Simulation summary

Q: What does PBE give for SnInAg(010) [No. 8] (8.5 Å thick) (remark: doubtful)?
A: The density of states within about 0.2 eV of the Fermi level is 0.291 states/eV per atom.

Q: What does PBE give for the (11-20) surface of Zr2CN [R-3m] (9.8 Å film)?
A: The density of states within about 0.2 eV of the Fermi level is 0.392 states/eV per atom.

Task: estimate the PBEsol result for NiPd(10-10) [No. 166] (4.6 Å thick).
Answer: density of states within about 0.2 eV of the Fermi level 1.671 states/eV per atom, spin polarisation near the Fermi level -74.41 % and largest spin moment on one atom 0.944 μB

Task: estimate the PBE result for Ga2Ni3Sb2(110) [No. 12] (3.6 Å thick).
Answer: density of states within about 0.2 eV of the Fermi level 0.581 states/eV per atom

Q: What does LDA give for Si3GeSn2 [No. 44]?
A: The density of states within about 0.2 eV of the Fermi level is 0.066 states/eV per atom.

Q: What does PBEsol give for Cd2Th [No. 191]?
A: The density of states within about 0.2 eV of the Fermi level is 0.803 states/eV per atom and the mean Fermi velocity is 4.615 10⁵ m/s.

Q: What does r2SCAN give for NbTaC2 [No. 187]?
A: The density of states within about 0.2 eV of the Fermi level is 0.408 states/eV per atom and the mean Fermi velocity is 6.501 10⁵ m/s.

Task: estimate the PBEsol result for AgAs2(001) [No. 58] (4.5 Å thick).
Answer: density of states within about 0.2 eV of the Fermi level 0.548 states/eV per atom